First-principles data

Task: estimate the HISS result for a Si dangling bond (backed by three Si, a model of the Pb1 centre) near the interface of SiO2 on (001)-oriented Si (Si side of interface 2, d = 0.7 Å) (remark: one site in one model; the same calculation in HSE06 failed its lab check).
Answer: transition level above valence band of Si (0/-1) 1.29 eV